Simulation summary

| Formula | Case | Theory | Remark | Result |
|---|---|---|---|---|
| the aqueous cleavage of the Si-O bond of SiF3-OSn(OH)3 (a cluster model of a silicate of Sn) by water | 3 further explicit waters, in pure water, associative path | ωB97M-V/C-PCM//B3LYP-D4 | this method missed its lab check; includes the metal's uptake of water; the metal may hold too few waters; forms with a further bridge, which can be much lower, were left out | Gibbs energy of the reactant complex relative to the separated reactants (25 °C) -55.6 kJ/mol; Gibbs energy of the first transition state relative to the separated reactants (Si-O forms, 25 °C) -27.2 kJ/mol; Gibbs energy of the first intermediate relative to the separated reactants (adduct, 25 °C) -32.4 kJ/mol; Gibbs energy of the second intermediate relative to the separated reactants (adduct, 25 °C) -42.8 kJ/mol; Gibbs energy of the third transition state relative to the separated reactants (2 H transfers, 25 °C) -8.1 kJ/mol; Gibbs energy of the third intermediate relative to the separated reactants (adduct, 25 °C) -34.0 kJ/mol |
| the aqueous oxidation of the Ge-Ge bond of GeH(GeH3)(OH)-GeH3 (a cluster model of germanium) by H2SO5 | 3 further explicit waters, etchant at 1 mol/L, its parts already together, multistep oxidation | ωB97M-V/C-PCM//B3LYP-D4 | this method missed its lab check | Gibbs energy of the reactant complex relative to the separated reactants (25 °C) 4.4 kJ/mol; Gibbs energy of the first intermediate relative to the separated reactants (adduct, 25 °C) 21.4 kJ/mol; Gibbs energy of the second intermediate relative to the separated reactants (adduct, 25 °C) 28.6 kJ/mol; Gibbs energy of the product complex relative to the separated reactants (25 °C) -376.2 kJ/mol |
| Si–N bond cleavage by H<sub>3</sub>PO<sub>4</sub> together with H<sub>3</sub>O⁺ in the silicon nitride cluster model Si(NH<sub>2</sub>)(OH)<sub>2</sub>-N(SiH<sub>3</sub>)<sub>2</sub> in aqueous solution | with 3 extra water molecules treated explicitly, 1 mol L⁻¹ preassembled etchant, via an associative pathway | PBE0-D3(BJ)/SMD//B3LYP-D4 | this method missed its lab check | Gibbs energy of the reactant complex relative to the separated reactants (25 °C) -20.4 kJ/mol; Gibbs energy of the first transition state relative to the separated reactants (Si-O forms, 25 °C) -1.2 kJ/mol; Gibbs energy of the first intermediate relative to the separated reactants (adduct, 25 °C) -25.6 kJ/mol; Gibbs energy of the second transition state relative to the separated reactants (2 H transfers, 25 °C) 10.9 kJ/mol; Gibbs energy of the second intermediate relative to the separated reactants (adduct, 25 °C) -22.3 kJ/mol; Gibbs energy of the third transition state relative to the separated reactants (Si-N breaks, 25 °C) -12.0 kJ/mol |
| the aqueous cleavage of the Si-Si bond of SiF3-SiH2OH (a cluster model of silicon) by HF | 3 further explicit waters, etchant at 1 mol/L, associative path | DLPNO-CCSD(T)/CBS//B3LYP-D4 plus ωB97M-V/SMD solvation | this method missed its lab check | Gibbs energy of the reactant complex relative to the separated reactants (25 °C) 26.0 kJ/mol; Gibbs energy of the first transition state relative to the separated reactants (Si-F forms, Si-O forms and H transfer, 25 °C) 65.7 kJ/mol; Gibbs energy of the intermediate relative to the separated reactants (adduct, 25 °C) 46.4 kJ/mol; Gibbs energy of the second transition state relative to the separated reactants (Si-Si breaks and 3 H transfers, 25 °C) 96.8 kJ/mol; Gibbs energy of the product complex relative to the separated reactants (25 °C) -114.6 kJ/mol |